Calculated properties

Experimentally, PbI2 (P-3m1) has a cohesive energy of 139.7 kcal/mol, or 2.019 eV per atom. Experimentally, PbI2 (hexagonal, P-3m1) has a density of 6160 kg/m³ (298 K).
Q: What does DFT (PBE) give for PbI₂ (lead diiodide) [Cmce]?
A: The density is 5.05 g/cm³, the energy above competing phases is -674 meV/atom and the cohesive energy is 2.53 eV/atom.

Task: estimate the HSE06 hybrid DFT result for Ag₂PdF₆ [P3̄1m].
Answer: computed least direct gap 2.26 eV

Task: estimate the r²SCAN+U result for CuCoF6 [C2/m].
Answer: energy of formation -1.89 eV per atom

Q: What does r2SCAN meta-GGA give for Sc₂IrCu [Fm3̄m]?
A: The net moment is 0.00 μB per atom.

Task: estimate the HSE06 hybrid DFT result for LuBiSe3 [P21/m].
Answer: computed band gap 2.13 eV

Q: What does r²SCAN+U give for NiVO(PO4) [C2/c]?
A: The energy above competing phases is -20 meV/atom.

Task: estimate the HSE06 hybrid DFT result for MnPtF₆ [R3̄].
Answer: computed band gap 3.78 eV

Task: estimate the r2SCAN meta-GGA result for Zn₂SeS [P4̄m2].
Answer: net moment 0.00 μB per atom

Q: What does r²SCAN+rVV10 give for ZrRuCl8 [P-1]?
A: The energy of formation is -1.42 eV per atom.

Q: What does r2SCAN meta-GGA give for NaLiPtBi [F4̄3m]?
A: The density is 9.46 g/cm³, the cohesive energy is 3.07 eV/atom and the states at Fermi level is 0.339 per eV per atom.

Q: What does r2SCAN meta-GGA give for Sc₅As₃P [P4/nmm]?
A: The energy of formation is -1.45 eV per atom.

Q: What does r²SCAN+rVV10 give for Li₂SrI₄ [I4̄2m]?
A: The net moment is 0.00 μB per atom.